Simulation summary

Crystal, Space group, System, Functional, Remark, Result
MnRuCoSn, F-43m, -, PBEsol+DMFT, -, largest lasting moment of a d shell in the paramagnet 3.565 μB; largest instantaneous moment of a d shell 3.725 μB
S4 V1 Zr1, "Pc, monoclinic", "(010) face, film 6.0 angstroms in thickness", PBEsol+DMFT, -, largest lasting moment of a d shell in the paramagnet 1.130 μB; largest instantaneous moment of a d shell 1.890 μB; mass enhancement of the quasiparticles 3.311
Bi2CuO4, P4/ncc, "Ni substituting for Bi, 1 in 8", PBEsol+DMFT, not the ground state, largest lasting moment of a d shell in the paramagnet 1.835 μB; largest instantaneous moment of a d shell 1.895 μB
CsCl-type rhodium aluminide, -, "Sb incorporated on the Al sublattice, substituted fraction x = 1/16", PBEsol+DMFT, -, largest lasting moment of a d shell in the paramagnet 0.080 μB; largest instantaneous moment of a d shell 1.122 μB
MnAuCuAl, F-43m, -, PBEsol+DMFT, -, largest lasting moment of a d shell in the paramagnet 3.491 μB; largest instantaneous moment of a d shell 3.630 μB
Ba3 Bi1 Fe2 O9, "P-3m1, trigonal", -, PBEsol+DMFT, -, largest lasting moment of a d shell in the paramagnet 4.177 μB; largest instantaneous moment of a d shell 4.282 μB
spinel nickel orthogermanate, -, "Sn incorporated on the Ni sublattice, doped with 25% tin", PBEsol+DMFT, -, largest lasting moment of a d shell in the paramagnet 1.901 μB; largest instantaneous moment of a d shell 1.933 μB
Ca1 Co4 La1, "F-43m, cubic", "neutral antisite Ca on the La sublattice, 24 atoms per supercell", PBEsol+DMFT, -, largest lasting moment of a d shell in the paramagnet 0.693 μB; largest instantaneous moment of a d shell 1.560 μB
FeCoGa, I4mm, "(100) surface, 4.3 Å film", PBEsol+DMFT, -, largest lasting moment of a d shell in the paramagnet 2.608 μB; largest instantaneous moment of a d shell 2.789 μB
Fe2 K1 La1 O6, "P4/mmm, tetragonal", "neutral La vacancy, 40 atoms per supercell", PBEsol+DMFT, -, largest lasting moment of a d shell in the paramagnet 3.450 μB; largest instantaneous moment of a d shell 3.656 μB
C2 Ga1 Mn4 Zn1, "P-6m2, hexagonal", "(11-20) face, film 5.7 angstroms in thickness", PBEsol+DMFT, -, largest lasting moment of a d shell in the paramagnet 2.826 μB; largest instantaneous moment of a d shell 3.135 μB
Ge1 Mn1 Sc1, "P4/nmm, tetragonal", "Cr incorporated on the Mn sublattice, substituted fraction x = 1/8", PBEsol+DMFT, -, largest lasting moment of a d shell in the paramagnet 2.428 μB; largest instantaneous moment of a d shell 2.907 μB